DFT results

Task: estimate the DFT (r2SCAN) result for a 2D sheet of CrAgP2Se6 (uniaxially strained in-plane by +3.6%, normal to a shortest lattice vector).
Answer: magnetization M 0.30 Bohr magnetons per atom

Q: What does rVV10 give for WMo3Se8 in P-6m2?
A: The electron effective mass m* is 0.61 mₑ.

Q: What does DFT (PBE) give for gadolinium gallium aluminum oxide (GdGa2AlO6) in Cm, #8 (at 3 gigapascals)?
A: The mean atomic volume is 12.4 Å³ per atom.

Task: estimate the GFN1-xTB (tight binding) result for SnSi4C5 in I-4m2, #119.
Answer: electron effective mass m* 0.44 mₑ

Q: What does DFT (PBEsol) give for Pt10PbSnSi2 in Pmmm (+3.6% shear strain between [100] and [010])?
A: The DOS near E_F (about ±0.4 eV) is 0.223 states/eV per atom, the E_strain is 3.929 meV per atom and the σ_shear is 2.202 GPa.

Task: estimate the DFT (PBEsol) result for Nb2CN in P3m1, #156 ((0001)-plane biaxial strain: +1.5%).
Answer: DOS near E_F (about ±0.2 eV) 0.637 states/eV per atom and average in-plane stress (σ_xx + σ_yy)/2 (tensile > 0) 0.636 GPa

Task: estimate the DFT (PBE) result for TiMoRu6 in P-6m2 (+1.6% biaxial strain in the (11-20) plane).
Answer: DOS near E_F (about ±0.2 eV) 1.312 states/eV per atom, E_strain 9.338 meV per atom and average in-plane stress (σ_xx + σ_yy)/2 (tensile > 0) 6.625 GPa

Q: What does DFT (PBE) give for the Mo-Ru-Co compound Mo2Ru3Co in Cm, #8 (+1.6% strain applied along the [010] axis)?
A: The DOS near E_F (about ±0.2 eV) is 1.060 states/eV per atom, the E_strain is 3.354 meV per atom and the σ (uniaxial, tension positive) is 4.760 GPa.

Task: estimate the DFT (PBEsol) result for chalcopyrite zinc germanium diphosphide (+1.5% strain along [001], no Poisson relaxation).
Answer: electron effective mass m* 0.35 mₑ

In the lab, unstrained ZnS (2H, P63mc) shows a band gap of 3.91 eV (2 K, gap at Gamma).
Q: What does GW (G₀W₀@PBE) give for wurtzite zinc monosulfide in P63mc, #186 (+1% strain applied along the [0001] axis)?
A: The calculated E_g^dir is 3.151 eV.

Task: estimate the SevenNet-0 (machine-learned potential) result for La2ScBiO6 in R3.
Answer: E_f -2.92 eV per atom

Q: What does DFT (PBEsol) give for sodium monosulfide in P63/mmc, #194?
A: The calculated E_g^dir is 1.691 eV.

Task: estimate the PET-OMat-S (machine-learned potential) result for CoPtFe in I4mm.
Answer: lowest optical phonon frequency at Γ (imaginary shown as negative) 115.3 cm^-1

As measured, unstrained NiAs (niccolite, P63/mmc) has a band gap of 0 eV (metallic, no gap).
Task: estimate the DFT (PBEsol) result for niccolite (nickel monoarsenide) ((0001)-plane biaxial strain: -2.4%).
Answer: calculated band gap E_g 0.00 eV

Q: What does SCAN give for In2PSb in R3m?
A: The DOS near E_F (about ±0.2 eV) is 0.034 states/eV per atom.

Q: What does DFT (PBEsol) give for the Nb-W-Co compound NbWCo4 in F-43m, #216 (-2.25% strain along [110], no Poisson relaxation) (remark: doubtful)?
A: The magnetization M is 0.01 Bohr magnetons per atom.

Task: estimate the MACE-MPA-0 (machine-learned potential) result for Si2GeSn in R3m, #160 ((0001)-plane biaxial strain: -3.6%).
Answer: E_strain 26.00 meV per atom and average in-plane stress (σ_xx + σ_yy)/2 (tensile > 0) -4.779 GPa

Task: estimate the DFT (PBEsol) result for InGaN2 in Cm.
Answer: electron effective mass m* 0.06 mₑ

Task: estimate the DFT (PBE) result for Pd5Co3Ni2 in Cmmm (on the lattice of Fe5Co3Ni2).
Answer: average nearest-neighbor distance 2.467 Å and mean distance between the palladium site and the 12 closest atoms 2.554 Å

As measured, unstrained BaF2 (fluorite, Fm-3m) has a band gap of 10.59 eV (low temperature).
Task: estimate the GW (G₀W₀@PBE) result for cubic barium difluoride (+1.6% strain applied along the [111] axis).
Answer: calculated band gap E_g 9.47 eV

Q: What does DFT (r2SCAN) give for ScYBN3 in Imm2, #44?
A: The mean atomic volume is 11.9 Å³ per atom.

Task: estimate the DFT (PBEsol) result for carborundum in P63/mmc, #194 (at 10 gigapascals).
Answer: DOS near E_F (about ±0.2 eV) 0.103 states/eV per atom and H − H_ZB 586.9 meV per atom

Q: What does DFT (PBEsol) give for tungstia in P21/c, #14 (remark: doubtful)?
A: The electron effective mass m* is 0.55 mₑ.

Task: estimate the DFT (PBEsol) result for BaB2ZrO6 in R-3 (-1% biaxial strain in the (0001) plane).
Answer: electron effective mass m* 1.56 mₑ

Q: What does PBE+D3(BJ) give for calcium bismuth tantalum oxide (Ca3BiTaO7) in I4mm, #107?
A: The E_f is -2.42 eV per atom.

Task: estimate the DFT (PBEsol) result for Ni3ISn2N in R3m, #160.
Answer: mean atomic volume 17.0 Å³ per atom

Q: What does DFT (PBE) give for barium strontium hafnium oxide (BaSrHf2O6) in I-42m, #121?
A: The electron effective mass m* is 0.61 mₑ.

Q: What does DFT (PBEsol) give for copper indium tin oxide (CuInSn2O6) in Pmm2, #25 (+2.4% strain along [001], no Poisson relaxation)?
A: The average nearest-neighbor distance is 2.009 Å, the shortest Sn–X distance (X in the first shell) is 1.963 Å and the maximum first-shell Sn–neighbour separation r_max is 2.107 Å.

Q: What does rev-vdW-DF2 give for HfZrSnS6 in P3m1?
A: The DOS near E_F (about ±0.2 eV) is 0.400 states/eV per atom.

Task: estimate the MACE-MPA-0 (machine-learned potential) result for potassium copper selenide (KCu4Se3) in P4/mmm, #123 (+1.2% strain applied along the [100] axis).
Answer: mean atomic volume 20.5 Å³ per atom

Q: What does DFT (PBEsol) give for γ-trigermanium tetranitride ((001)-plane biaxial strain: +0.75%)?
A: The calculated E_g^dir is 1.993 eV.

Q: What does PET-OMat-S+D3(BJ) (machine-learned potential) give for dialuminum trisulfide in P-3m1, #164?
A: The C44 is 12.22 GPa and the Poisson's ratio ν_H in the Hill approximation is 0.257.